DFT (r2SCAN) run on rhombohedral Hf₄O (hafnium oxide) in R-3 finished: E_f = -1.2 eV atom⁻¹
DFT (r2SCAN) run on orthorhombic VNi₄Ru intermetallic in Cmcm finished: E_f = -0.1 eV atom⁻¹
DFT (r2SCAN) run on monoclinic Hf₂V₃Ge₄ (hafnium vanadium germanide) in P2₁/c finished: E_f = -0.6 eV atom⁻¹
DFT (r2SCAN) run on hexagonal ZrAu₅ intermetallic in P-62m finished: E_f = -0.3 eV atom⁻¹
DFT (r2SCAN) run on Ba2Au3In6 in P-62m finished: E_f = -0.6 eV atom⁻¹
DFT (r2SCAN) run on orthorhombic Ba₈Sr₂Zn intermetallic in Immm finished: E_f = 0.0 eV atom⁻¹
DFT (r2SCAN) run on tetragonal CaNi₂As₂ (calcium nickel arsenide) in P4/nmm finished: E_f = -0.7 eV atom⁻¹
r2SCAN+rVV10 run on monoclinic C₈H₈N₂O₄S₂ in P2₁/c finished: E_f = -0.3 eV atom⁻¹
r2SCAN+rVV10 run on monoclinic Rb₂SrUS₄ (rubidium strontium uranium sulfide) in P2/m finished: E_f = -1.9 eV atom⁻¹
r2SCAN+rVV10 run on monoclinic Ta₂RhSe₆ (tantalum rhodium selenide) in C2/m finished: E_f = -0.8 eV atom⁻¹
r2SCAN+U run on monoclinic UZr₂F₁₂ (uranium zirconium fluoride) in C2/m finished: E_f = -4.0 eV atom⁻¹
DFT (r2SCAN) run on tetragonal La₂Pt₃InSn₄ intermetallic in P-4m2 finished: E_f = -0.9 eV atom⁻¹